Q: What does DFT (PBEsol) give for the (010) surface of Au6In2Sn in C2/m (8.0 Å film) (remark: doubtful)?
A: The electronic DOS in a window of about ±0.2 eV centered on the Fermi energy is 0.331 states/eV per atom.

Task: estimate the DFT-LDA result for a (100) film of Hf2TaSi2 (about 14 Å thick (on the ordered crystal's own axes), with Nb for the outermost Hf).
Answer: workfunction 4.5 eV

Q: What does HSE06 hybrid DFT give for a film with its surfaces parallel to the (001) planes of GaNiO$_{3}$ (film thickness ca. 9 Å, {0001} surface in the underlying hexagonal setting, In substitution at the outermost Ga positions)?
A: The ionisation energy is 5.1 eV.

Task: estimate the r²SCAN+SOC result for a neutral Zr vacancy defect in monoclinic Pd$_{3}$ZrGe$_{3}$Si in Pm, #6 (32-atom host supercell).
Answer: electronic DOS in a window of about ±0.4 eV centered on the Fermi energy 0.442 states/eV per atom

Task: estimate the HSE06 hybrid DFT result for monoclinic Ga$_{2}$In$_{3}$Tl$_{3}$C$_{6}$ in Pm, #6 (remark: doubtful: it includes the strain energy of another functional's geometry).
Answer: mixing energy relative to In$_{3}$Ga$_{5}$C$_{6}$ and Tl$_{5}$In$_{3}$C$_{6}$ in the Pm structure 44.29 meV/atom

Q: What does HSE06 hybrid DFT give for orthorhombic HgCd$_{3}$Se$_{2}$S$_{2}$ in Amm2, #38?
A: The CBM effective mass is 0.11 m_0.

Q: What does DFT (PBEsol) give for trigonal In$_{3}$Au$_{2}$PtY$_{3}$ in P31m, #157?
A: The electronic DOS in a window of about ±0.4 eV centered on the Fermi energy is 0.514 states/eV per atom.

Task: estimate the r²SCAN-L result for ScWCr4 in F-43m.
Answer: electronic DOS in a window of about ±0.4 eV centered on the Fermi energy 0.730 states/eV per atom

Task: estimate the r2SCAN meta-GGA result for In at a substitutional site in 3C-Ag (1 in every 27 substituted) (remark: doubtful).
Answer: electronic DOS in a window of about ±0.4 eV centered on the Fermi energy 0.307 states/eV per atom

Task: estimate the HSE06 hybrid DFT result for hexagonal In$_{2}$Rh (10$\bar{1}$0) in P$\bar{6}$2m, #189 (12.8 Å thin film).
Answer: electronic DOS in a window of about ±0.2 eV centered on the Fermi energy 0.374 states/eV per atom

Task: estimate the r2SCAN meta-GGA result for monoclinic Ni$_{6}$PtCo$_{2}$ in C2/m, #12.
Answer: net magnetization 0.9 μB per atom

Q: What does r2SCAN meta-GGA give for rhombohedral In$_{4}$Ni$_{2}$Mg (10$\bar{1}$1) in R$\bar{3}$m, #166 (3.7 Å thin film)?
A: The mean nearest-neighbour (NN) spacing is 2.579 Å, the geometric slab thickness excluding atomic radii is 2.508 Å and the closest atom–atom distance is 2.533 Å.

Q: What does r2SCAN meta-GGA give for Se at the P position (next to 3 Al and 1 In) in monoclinic Al$_{2}$InP$_{2}$Sb in Cm, #8 (1 in every 12 substituted)?
A: The lattice constant a is 13.58 Å, the unit cell dimension b is 4.164 Å, the unit-cell parameter c is 5.849 Å, the avg. dopant–NN distance (4 neighbors) is 2.614 Å and the change in average atomic volume is 0.784 %.

Task: estimate the r2SCAN meta-GGA result for C at the N position (site 1 of 4) in rhombohedral Ti$_{4}$Hf$_{3}$N$_{7}$ in R$\bar{3}$m, #166 (C doping level: 14.3%).
Answer: electronic DOS in a window of about ±0.4 eV centered on the Fermi energy 0.340 states/eV per atom

Q: What does optB88-vdW give for Ge substituting for Al in HfCu2Al in P63/mmc (1 in 8)?
A: The electronic DOS in a window of about ±0.4 eV centered on the Fermi energy is 0.351 states/eV per atom.

Task: estimate the MACE-MPA-0 (machine-learned potential) result for tetragonal V$_{4}$Mn$_{7}$TiZr$_{4}$ in I4mm, #107.
Answer: bulk modulus B$_{0}$ 122 GPa

Q: What does DFT (PBEsol) give for orthorhombic Sn$_{2}$Ta$_{2}$ZrHf in Fmm2, #42?
A: The bulk modulus B$_{0}$ is 143 GPa.

Q: What does PET-OMAD-S+D3(BJ) (machine-learned potential) give for triclinic GaAl$_{3}$Sr$_{6}$As$_{8}$ in P1, #1?
A: The VRH shear modulus G is 29.76 GPa, the E$_{VRH}$ is 74.61 GPa, the maximum zone-centre vibrational frequency of the computational cell is 358.4 1/cm, the mixing energy relative to Sr$_{3}$Ga$_{2}$As$_{4}$ and Sr$_{3}$Al$_{2}$As$_{4}$ in the C2/c structure is -0.423 meV/atom, the VRH Poisson's ratio is 0.254 and the v$_{L}$ (polycrystal) is 4.391 km/s.

Task: estimate the HISS result for monoclinic V$_{5}$SeS$_{3}$ in Cm, #8.
Answer: electronic DOS in a window of about ±0.4 eV centered on the Fermi energy 0.370 states/eV per atom

Task: estimate the r²SCAN+SOC result for Cd at the Zn position in monoclinic Zn$_{2}$Mg$_{3}$ in C2/m, #12 (1 in every 12 substituted) (remark: doubtful: it includes the strain energy of another functional's geometry).
Answer: ΔE$_{sub}$ 0.1 eV

Task: estimate the HSE06 hybrid DFT result for Zn at the Au position in hexagonal Au$_{2}$Nb in P6/mmm, #191 (1 in every 18 substituted).
Answer: electronic DOS in a window of about ±0.4 eV centered on the Fermi energy 0.300 states/eV per atom

Q: What does DFT (PBEsol) give for hexagonal AuLuSi (11$\bar{2}$0) in P$\bar{6}$m2, #187 (8.5 Å thin film)?
A: The surface energy per unit area is 1.6 J/m2.

Task: estimate the DFT-LDA result for hexagonal Y$_{2}$TeS (11$\bar{2}$0) in P6$_{3}$/mmc, #194 (4.0 Å thin film) (remark: doubtful: it includes the strain energy of another functional's geometry).
Answer: surface energy per unit area 1.0 J/m2

Task: estimate the SCAN result for Cu at the Rh position (next to 1 P) in tetragonal Ni$_{2}$Rh$_{2}$AsP in P4mm, #99 (1 in every 8 substituted).
Answer: electronic DOS in a window of about ±0.4 eV centered on the Fermi energy 0.367 states/eV per atom